Calculated properties

Task: estimate the r²SCAN result for the recoil ejection of HfCl2 from the surface of ($\bar{1}$11) surface of monoclinic HfO$_{2}$, hydroxylated with 2.3 terminal and 2.3 bridging OH groups per nm², after exchange of OH for Cl at 3.1 per nm² (outward-normal kick to the whole HfCl$_{2}$ group incl. shared ligands, 5 Hf-O and 3 Cl-Hf bonds to the surface, Hf 1.83 Å below the highest atom, 1.31 nm² cell, 0 K).
Answer: average QTAIM charge of the O atoms directly bonded to it before the impulse -1.30 e

Task: estimate the optB88-vdW//rev-vdW-DF2 result for the reaction MoH2Cp2* → MoH2(cyclo[CCHCHCHCH])(Cp)* + H* on Mo(110) precovered with 11.4 O per nm² (lateral cell area: 1.75 nm²) (remark: the same calculation in rev-vdW-DF2 missed its lab check on clean surfaces' barriers; the layer has a lower arrangement that the search missed; the barrier may be far too high, as the path may not begin at the reactant's lowest pose; it binds differently on the clean surface).
Answer: change in transition-state energy from the clean surface, with both energies relative to the gas 2.22 eV

Task: estimate the GGA-PBEsol result for the cadmium telluride CdTe [F$\bar{4}$3m, cubic] (under negative hydrostatic pressure) (remark: past the first instability in r2SCAN).
Answer: negative pressure −P at an average linear strain of 12% 6.17 GPa, negative pressure −P at an average linear strain of 14% 6.26 GPa, negative pressure −P at an average linear strain of 16% 6.22 GPa and negative pressure −P at an average linear strain of 18% 6.10 GPa

Task: estimate the GGA-PBEsol result for the band of the bend of CH bonded to two C (the 6th highest in wavenumber of 9 such; one mode per cell) at the reacting site after the step O-H* + SiPh(OMe)3 → O-SiPh(OMe)2* + MeOH on (0001)-oriented α-Al$_{2}$O$_{3}$ with a hydroxylated surface (15.3 bridging OH sites/nm²) (A$_{cell}$ = 1.4 nm²) (remark: such values missed their lab check in r2SCAN+rVV10; the product may have lower forms).
Answer: harmonic frequency ω 902 cm⁻¹

Q: What does rev-vdW-DF2 give for the reaction Al(N(CH$_{3}$)$_{2}$)3* + ZrBr$_{4}$* → Al(N(CH$_{3}$)$_{2}$)3Br* + ZrBr$_{3}$* on Al-terminated D023-ZrAl$_{3}$(110)?
A: The Zr-Br separation at the saddle point for the dissociating bond is 5.14 Å, the r(Al···Br) of the newly forming bond in the transition structure is 3.13 Å, the magnitude of the TS imaginary frequency with the slab atoms held fixed is 40 cm⁻¹, the net atomic Bader charges summed over the adsorbate in the transition state is -1.79 e and the zero-point energy correction to the forward activation energy is 0.01 eV.

Q: What does rev-vdW-DF2 give for solid Fe(C13H21)(P5) (C13H21 has SMILES CC(C)(C)c1cc[c-](C(C)(C)C)c1) (molecular crystal, space group Pca21, 4 formula units per primitive cell, an ordered model of a disordered crystal) (remark: this method missed its lab check on differences between like compounds; this functional's sublimation energies depend on the pseudopotentials)?
A: The sublimation energy excluding zero-point and thermal contributions is 126.6 kJ/mol, the approximate solid-to-gas enthalpy change at 298 K (static energy change − 2RT) is 121.6 kJ/mol, the energy cost of breaking up the lattice into free molecules without geometry relaxation is 128.1 kJ/mol and the single-molecule energy change on optimisation in vacuo from the solid-state geometry is -1.5 kJ/mol.

Task: estimate the RPBE on rescaled r2SCAN geometries result for an isolated [111] wire in vacuum, 0.56 nm in diameter, of osmium silicide OsSi [Pm$\bar{3}$m, cubic] (longitudinal transport at 300 K, one 10-atom Os$_{5}$Si$_{5}$ unit per period) (remark: not checked against measurements; partly reconstructed from the ideal cut; its moments gain little, and may vanish with more k-points).
Answer: ballistic quantum conductance at ΔE$_{F}$ = -0.2 eV 3.10 G₀, ballistic quantum conductance at ΔE$_{F}$ = -0.1 eV 2.38 G₀, ballistic quantum conductance at ΔE$_{F}$ = +0.1 eV 2.20 G₀ and ballistic quantum conductance at ΔE$_{F}$ = +0.2 eV 2.94 G₀

Q: What does r2SCAN with HSE06 band edges give for Ce on Al's site in GaAl3P4 [P-43m] (an ordered alloy, in the growth that favours it most, with chemical potentials relative to the elements of -2.51 eV for Ce and -0.44 eV for Al) (remark: not checked against measurements)?
A: The E$_{f}$(q = +1, E$_{F}$ = E$_{VBM}$) is 2.25 eV, the E$_{f}$(q = 0, E$_{F}$ = E$_{VBM}$) is 2.90 eV, the E$_{f}$(q = -1, E$_{F}$ = E$_{VBM}$) is 5.51 eV, the E$_{f}$(q = -2, E$_{F}$ = E$_{VBM}$) is 8.38 eV and the energy of defect formation with the Fermi level at the gap centre is 2.90 eV.

Task: estimate the GGA-PBEsol result for the band of the symmetric B-Cl stretch of Cl bonded to B (mixed with the motion of the slab's own bonds; Si-B stretch of B bonded to two Cl and Si; the lower in wavenumber of 2 such; one mode per cell) at the reacting site after the step BCl3(g) → BCl2* + Cl* (at two bonded surface atoms (bare Si and bare Si)) on otherwise H-passivated (110) surface of Si (A$_{cell}$ = 1.3 nm²) (remark: the product may have lower forms).
Answer: ⟨d⟩ of the stretching bonds 1.746 Å

Task: estimate the rev-vdW-DF2 result for the band of the Si-O stretch of OH bonded to Hf and Si (one mode per cell) at the reacting site before the step O-Hf(OMe)3* + H2S → O-Hf(OMe)2(SH)* + MeOH (earlier: Hf(OMe)4 monomer binds at O-H and loses OMe as MeOH) on α-cristobalite SiO$_{2}$(101) with a single-silanol density of 4.9 nm⁻² (A$_{cell}$ = 1.6 nm²).
Answer: ⟨d⟩ of the stretching bonds 1.679 Å

Task: estimate the r²SCAN result for Nb in solid solution in titanium nitride Ti$_{2}$N [P4$_{2}$/mnm, tetragonal] (Δμ$_{i}$ ≤ 0 and vacancy E$_{f}$ ≥ 0 as the only bounds on the rich limits, no limits from other compounds) (remark: not checked against measurements).
Answer: equilibrium E$_{a}$ for interstitial diffusion from the ground-state site, Ti-rich 6.05 eV and equilibrium E$_{a}$ for interstitial diffusion from the ground-state site, N-rich 8.26 eV

Q: What does PBEsol on r2SCAN+rVV10 geometries give for a free-standing (001) slab of antipolar orthorhombic (Pbca) Hf$_{0.5}$Zr$_{0.5}$O$_{2}$ with 6 cation layers (Miller indices w.r.t. a = 10.0, b = 5.2, c = 5.1 Å, alternating Hf/Zr planes, clean, 1 V_O and 2 La_Hf per 53 Å², subsurface dopants (cation layer 2)) (remark: not checked against measurements)?
A: The La solution energy with hexagonal La$_{2}$O$_{3}$ as reactant and monoclinic HfO$_{2}$ as product is -0.380 eV per La and the vacuum-level offset of the doped film minus that of the undoped film (dopant-side face relative to the opposite face) is 1.18 eV.

Q: What does DD-RSH-CAM give for iron at an interstitial site (Fe$_{i}$) in tetragonal ZrO$_{2}$?
A: The nearest-neighbor Fe-O distance (charge state -2) is 2.07 Å.

Q: What does r²SCAN give for an O atom (neighbours Ga at 1.81 Å (which has 3 O), Zn at 1.92 Å (4 O), Zn at 1.95 Å (4 O); 2.14 Å from the defect) at an O vacancy (charge +1; the missing O was bonded to 2 Ga and 1 Zn; nearest metals Ga at 1.7 Å, Ga at 1.8 Å, Zn at 2.1 Å, Zn at 3.1 Å and Ga at 3.3 Å) in amorphous Ga-Zn oxide (Ga:Zn = 2:1) (remark: a learned potential made the glass; this form is never the stable one in HSE06)?
A: The site-projected s spin magnetisation (PAW sphere) is 0.007 electrons and the p component of the local spin magnetization in the PAW sphere is 0.080 electrons.

Q: What does r2SCAN+rVV10 give for a lone Ga ad-atom on Ir(100)?
A: The energy change upon incorporation by exchange with a surface atom is 1.317 eV.

Q: What does rev-vdW-DF2//r2SCAN+rVV10 give for the reaction La* + 3 Cl* + CF3COOH(g) → La vacancy + LaCl2(CF3COO)(g) + HCl(g) at a top La atom (originally bonded to 8 Cl) on (10$\bar{1}$0) facet of LaCl$_{3}$ (A = 1.96 nm² per surface cell) (remark: r2SCAN+rVV10 missed its lab check on which materials etch)?
A: The total reaction energy per atom removed is 4.24 eV.

Q: What does rev-vdW-DF2 give for Ni(Me-amd)2 adsorbed on Ni/Si-terminated NiSi(111) precovered with 7.8 Ni per nm² (1.54 nm² cell, Me-amd: N,N'-dimethylacetamidinate) (remark: the surface itself rearranges)?
A: The net Bader charge of the adsorbate is -0.95 e, the change in surface work function after adsorption is -1.31 eV and the maximum harmonic vibrational wavenumber of the adsorbate is 3070 cm⁻¹.

Q: What does rev-vdW-DF2 give for the reaction Cu(hfac)(cod)* → Cu(CF3C(O)CC(CF3)O)(cod)* + H* on Al-terminated θ-CuAl2(001) precovered with 15.9 Al per nm² (1.83 nm² cell, cod: 1,5-cyclooctadiene, hfac: hexafluoroacetylacetonate) (remark: this method missed its lab check on clean surfaces' barriers; the surface itself rearranges)?
A: The E$_{a}$ from the adsorbed reactant is 2.41 eV and the TS energy vs. gas-phase reactant is -0.50 eV.

Q: What does r2SCAN ΔSCF give for an In atom (with a share of the trapped electrons; neighbours O at 2.24, 2.25, 2.30 and 2.33 Å; nearest metal In at 3.01 Å; 1.65 Å from the defect) at an O vacancy (charge 0; the missing O was bonded to 3 In and 1 Ga; nearest metals In at 1.7 Å, In at 2.0 Å, Ga at 2.4 Å, In at 2.7 Å and In at 3.6 Å) in amorphous In-Ga-O with In:Ga = 3:1 (remark: not checked against measurements; a learned potential made the glass)?
A: The In 3d chemical shift in binding energy, referenced to the average of all In sites in the defect-free film is -0.08 eV.

Task: estimate the HSE06-D3(BJ) on r2SCAN+rVV10 geometries result for a bilayer of GaSe-type Ga2SeTe (Se-Ga-Ga-Te from the bottom) on ZrSe2 in AbC AccA stacking (sites lettered from the bottom, anions in capitals, strained to a common lattice) (remark: not checked against measurements).
Answer: change in electrostatic potential from the bottom vacuum to the top vacuum 342.3 mV

Q: What does RPBE//r2SCAN+rVV10 give for the reaction AsH3(g) → AsH2* + H* (dissociative adsorption; AsH2 goes to the Ga atom and H to the As atom) at two top atoms that face each other across a trough (bare Ga and bare As) on unpassivated clean GaAs(110) surface (lateral cell area of 1.35 nm²) (remark: r2SCAN+rVV10 missed its lab check on barriers)?
A: The activation energy from the adsorbed state is 0.47 eV, the transition state energy with respect to the isolated reactants is 0.44 eV and the backward reaction barrier is 0.27 eV.

Q: What does LDA give for layered hexagonal (held flat) AlN with Ca on 16.7% of the cation sites and Ge on 16.7% of the cation sites (stress-free, one quasi-random Al32Ca8Ge8N48 cell) (remark: not checked against measurements)?
A: The a lattice parameter is 3.385 Å and the lattice constant c is 4.288 Å.

Q: What does GGA-PBEsol give for rutile TiO2 with 1 In for Ti and 1 interstitial Li in 16 formula units (lowest arrangement found, stress-free, space group P1, the ideal rutile cell's axes a ≤ b) (remark: the same calculation in r2SCAN+rVV10 missed its lab check; the rutile cell can't hold a distortion that may lower it; undoped rutile TiO2 comes out much too soft)?
A: The a-axis soft-mode frequency is 54 cm⁻¹, the soft-mode wavenumber along b is 54 cm⁻¹, the c-axis soft-mode frequency is 70 cm⁻¹, the soft-mode share of the a-axis lattice permittivity is 0.25, the proportion of the ionic dielectric response along b arising from the soft phonon is 0.30 and the c-axis soft-mode contribution normalized to the c-axis ionic dielectric constant is 0.13.

Q: What does DD-r2SCAN give for the vacancy–indium complex (VO–InZn) in wurtzite ZnO (total magnetic moment 1 μB for q = +2 and 0 μB for q = +1) (remark: one charge is never the lowest (negative U); the pair isn't bound at some charges)?
A: The configuration coordinate displacement ΔQ for the +2/+1 transition is 5.03 amu^½ Å and the largest atomic displacement between the +2 and +1 charge states is 0.30 Å.